First-principles data

When an O atom (bonded to 1 In and 2 Ga; 2.76 Å from the defect) at an O vacancy holding one H (charge +1; as H on metal; the missing O was bonded to 1 In, 1 Ga and 2 Zn; nearest metals Zn at 1.9 Å, Zn at 1.9 Å, In at 2.2 Å, Ga at 2.5 Å and Ga at 3.6 Å) in a-InGaZnO (In:Ga:Zn = 1:4:1) is calculated with HSE06 on r2SCAN geometries (remark: such values missed their lab check; a learned potential made the glass), the ¹⁷O quadrupolar coupling constant C_Q is 5.87 MHz.
We ran LAK on r2SCAN geometries on an O atom (bonded to 1 In and 2 Ga; 3.68 Å from the defect) at interstitial H (charge -1; as a hydroxyl; nearest metals Ga at 2.3 Å, Ga at 2.6 Å, In at 2.7 Å, Ga at 2.8 Å and Ga at 3.1 Å) in a-InGaO (In:Ga = 1:5) (remark: such values missed their lab check; a learned potential made the glass; metals trap two of the electrons, and in HSE06 such forms are almost never as stable as charge +1) and found that its ¹⁷O quadrupolar coupling constant C_Q is 4.57 MHz.
When an O atom (bonded to 3 In; 2.79 Å from the defect) at an O vacancy holding two H (charge 0; as two H on metals; the missing O was bonded to 4 In; nearest metals In at 2.1 Å, In at 2.2 Å, In at 2.4 Å, In at 2.9 Å and In at 3.9 Å) in amorphous form of In2O3 is calculated with HSE06 on r2SCAN geometries (remark: such values missed their lab check; a learned potential made the glass), the ¹⁷O quadrupolar coupling constant C_Q is 5.40 MHz.
We ran HSE06 on r2SCAN geometries on an O atom (bonded to 1 In and 2 Ga; 2.53 Å from the defect) at an O vacancy holding one H (charge +1; as H on metal; the missing O was bonded to 1 In and 2 Ga; nearest metals Ga at 1.9 Å, In at 2.2 Å, Ga at 2.4 Å, Ga at 2.9 Å and Ga at 3.5 Å) in a-InGaO (In:Ga = 1:1) (remark: such values missed their lab check; a learned potential made the glass) and found that its ¹⁷O quadrupolar coupling constant C_Q is 6.52 MHz.
We ran HSE06 on r2SCAN geometries on an O atom (bonded to 1 Ga and 2 Zn; 2.84 Å from the defect) at an O vacancy holding two H (charge 0; as two H on metals; the missing O was bonded to 2 Ga and 1 Zn; nearest metals Ga at 1.8 Å, Ga at 1.9 Å, Zn at 2.4 Å, Zn at 2.6 Å and Ga at 3.4 Å) in a-GaZnO (Ga:Zn = 1:1) (remark: such values missed their lab check; a learned potential made the glass; includes a lasting rearrangement of the glass; the sign means little, as η is near 1) and found that its ¹⁷O quadrupolar coupling constant C_Q is 4.52 MHz.
We ran r2SCAN on an O atom (bonded to 4 In; 3.75 Å from the defect) at interstitial H (charge -1; as a hydroxyl; nearest metals In at 2.5 Å, In at 2.7 Å, In at 2.8 Å, In at 3.2 Å and In at 3.3 Å) in a-InGaZnO (In:Ga:Zn = 4:1:1) (remark: such values missed their lab check; a learned potential made the glass; metals trap two of the electrons, and in HSE06 such forms are almost never as stable as charge +1; includes a lasting rearrangement of the glass) and found that its ¹⁷O quadrupolar coupling constant C_Q is 1.23 MHz and its asymmetry ηQ of the quadrupole coupling tensor is 0.75.
We ran r2SCAN with semicore states on an O atom (bonded to 2 In and 2 Zn at 2.01 to 2.38 Å) in a-InZnO (In:Zn = 2:1) (defect-free, melt-quenched sample 7) (remark: such values missed their lab check; a learned potential made the glass) and found that its ¹⁷O quadrupolar coupling constant C_Q is 3.16 MHz.
We ran HSE06 on r2SCAN geometries on an O atom (neighbours Ga at 1.80 Å (which has 4 O), Ga at 1.82 Å (3 O); 3.84 Å from the defect) at an O vacancy holding one H (charge -1; as H on metal; the missing O was bonded to 2 In, 1 Ga and 1 Zn; nearest metals Zn at 2.0 Å, Ga at 2.1 Å, In at 2.3 Å, In at 2.5 Å and In at 3.2 Å) in a-InGaZnO (In:Ga:Zn = 3:1:1) (remark: such values missed their lab check; a learned potential made the glass; it may ionize in a larger cell; metals trap two of the electrons, and in HSE06 such forms are almost never as stable as charge +1) and found that its ¹⁷O quadrupolar coupling constant C_Q is 4.61 MHz and its asymmetry ηQ of the quadrupole coupling tensor is 0.79.
When an O atom (bonded to 1 Ga and 3 Zn at 1.84 to 2.07 Å) in a-GaZnO (Ga:Zn = 1:2) (defect-free, melt-quenched sample 7) is calculated with LAK on r2SCAN geometries (remark: such values missed their lab check; a learned potential made the glass), the ¹⁷O quadrupolar coupling constant C_Q is 2.75 MHz.
We ran r2SCAN on an O atom (bonded to 4 Zn; 3.80 Å from the defect) at an O vacancy holding one H (charge -1; as H on metal; the missing O was bonded to 2 In and 1 Zn; nearest metals In at 1.7 Å, Zn at 1.8 Å, In at 2.6 Å, Zn at 2.8 Å and In at 3.0 Å) in a-InZnO (In:Zn = 1:5) (remark: such values missed their lab check; a learned potential made the glass; it may ionize in a larger cell; metals trap two of the electrons, and in HSE06 such forms are almost never as stable as charge +1) and found that its ¹⁷O quadrupolar coupling constant C_Q is 0.97 MHz and its asymmetry ηQ of the quadrupole coupling tensor is 0.50.
We ran LAK on r2SCAN geometries on an O atom (bonded to 1 In and 3 Zn; to 2 In and 2 Zn without the defect; 3.91 Å from the defect) at an O vacancy holding one H (charge -1; as H on metal; the missing O was bonded to 1 In and 3 Zn; nearest metals Zn at 1.7 Å, In at 1.8 Å, Zn at 2.2 Å, Zn at 2.5 Å and Zn at 3.5 Å) in a-InGaZnO (In:Ga:Zn = 1:1:2) (remark: such values missed their lab check; a learned potential made the glass; it may ionize in a larger cell; metals trap two of the electrons, and in HSE06 such forms are almost never as stable as charge +1) and found that its ¹⁷O quadrupolar coupling constant C_Q is -2.06 MHz.
We ran LAK on r2SCAN geometries on an O atom (bonded to 3 In and 1 Zn; 3.25 Å from the defect) at interstitial H (charge +1; as a hydroxyl; nearest metals Zn at 2.4 Å, Zn at 2.4 Å, Zn at 2.5 Å, Zn at 2.6 Å and In at 2.8 Å) in a-InZnO (In:Zn = 1:2) (remark: such values missed their lab check; a learned potential made the glass) and found that its ¹⁷O quadrupolar coupling constant C_Q is -2.09 MHz.
We ran r2SCAN with semicore states on an O atom (bonded to 4 In at 2.11 to 2.22 Å) in a-InGaO (In:Ga = 3:1) (defect-free, melt-quenched sample 7) (remark: such values missed their lab check; a learned potential made the glass) and found that its ¹⁷O quadrupolar coupling constant C_Q is 0.99 MHz.
We ran r2SCAN on an O atom (bonded to 2 In and 1 Zn; to 2 In and 2 Zn without the defect; 1.97 Å from the defect) at an O vacancy (charge +2; the missing O was bonded to 3 In and 1 Zn; nearest metals Zn at 2.4 Å, In at 2.4 Å, In at 2.5 Å, In at 2.7 Å and In at 2.9 Å) in a-InGaZnO (In:Ga:Zn = 1:3:6) (remark: such values missed their lab check; a learned potential made the glass; includes a lasting rearrangement of the glass) and found that its ¹⁷O quadrupolar coupling constant C_Q is 3.71 MHz and its asymmetry ηQ of the quadrupole coupling tensor is 0.45.
We ran HSE06 on r2SCAN geometries on an O atom (bonded to 1 Ga and 3 Zn; 2.82 Å from the defect) at an O vacancy (charge 0; the missing O was bonded to 4 Zn; nearest metals Zn at 1.6 Å, Zn at 1.7 Å, Zn at 1.7 Å, Zn at 2.0 Å and Zn at 3.1 Å) in a-GaZnO (Ga:Zn = 1:5) (remark: such values missed their lab check; a learned potential made the glass; the sign means little, as η is near 1) and found that its ¹⁷O quadrupolar coupling constant C_Q is 4.78 MHz.
We ran HSE06 on r2SCAN geometries on an O atom (bonded to 3 Ga; 3.82 Å from the defect) at interstitial H (charge +1; as a hydroxyl; nearest metals Ga at 2.3 Å, Ga at 2.6 Å, In at 2.6 Å, In at 3.0 Å and Ga at 3.0 Å) in a-InGaZnO (In:Ga:Zn = 2:3:1) (remark: such values missed their lab check; a learned potential made the glass) and found that its ¹⁷O quadrupolar coupling constant C_Q is 5.28 MHz.